Simulation summary

## polar o-phase (Pca21) ZrO2 (011) film with 8 layers of metal ions and vacuum on both sides, polar along c, each face carrying 4 H2O per 38 Å² surface cell
r2SCAN+rVV10 results
remark: not checked against measurements; some molecules are loosely bound and turn easily; sensitive to the arrangement of H; the k-mesh can miss a band edge
ionization energy I at the face with positive polarization charge: 5.19 eV
E_vac − E_VBM at the negative polar surface: 6.06 eV
depth of the conduction band minimum below the vacuum level of the positive polar face: 2.12 eV
depth of the conduction band minimum below the vacuum level of the negative polar face: 2.99 eV
calculated band gap E_g (counting any surface states): 3.1 eV

## free-standing HfO2 slab (parent phase: tetragonal P42/nmc, orientation: (112), cation layers: 8), planes indexed in a 3.6 Å × 3.6 Å × 5.2 Å cell, peroxide-type O adatom coverage of 1 per 36 Å² cell on each face
HSE06 on r2SCAN+rVV10 geometries results
remark: not checked against measurements; the k-mesh can miss a band edge
ionization energy of the surface with the higher vacuum level: 7.74 eV
IE (lower-E_vac face): 6.60 eV
E_EA on the high-vacuum-level side of the film: 3.39 eV
electron affinity relative to the lower of the film's two vacuum levels: 2.26 eV
calculated band gap E_g (counting any surface states): 4.3 eV

## free-standing Hf0.5Zr0.5O2 slab (parent phase: antipolar orthorhombic Pbca, orientation: (010), cation layers: 6), indexed on a 10.0 × 5.2 × 5.1 Å cell, Hf and Zr in alternate planes, in-plane lattice relaxed, with areas as cut, bare
r2SCAN+rVV10 results
remark: the same calculation in HSE06 missed its lab check; the k-mesh can miss a band edge
ionization energy from the bulk VBM at the surface with the higher vacuum level: 9.11 eV
ionization energy from the bulk VBM at the surface with the lower vacuum level: 8.27 eV

## free-standing rock-salt (Fm-3m) AlN(110) slab with 7 cation layers, bare surfaces
HSE06 on r2SCAN+rVV10 geometries results
remark: not checked against measurements; the k-mesh can miss a band edge
E_vac − E_VBM averaged over both surfaces: 5.19 eV
average electron affinity (EA) of the top and bottom surfaces: 2.92 eV
calculated band gap E_g (counting any surface states): 2.3 eV

## freestanding anatase (I41/amd) TiO2 (110) slab with 4 cation layers, bare surfaces
one-shot HSE06 on r2SCAN+rVV10 orbitals and geometries results
remark: this method missed its lab check; the k-mesh can miss a band edge
IE from the bulk valence band edge (two-face mean): 7.81 eV

## free-standing rock-salt (Fm-3m) MgO(210) slab with 16 cation layers, bare surfaces
r2SCAN+rVV10 results
remark: not checked against measurements; the k-mesh can miss a band edge
E_vac − E_VBM averaged over both surfaces: 5.60 eV
average electron affinity (EA) of the top and bottom surfaces: 1.74 eV
calculated band gap E_g (counting any surface states): 3.9 eV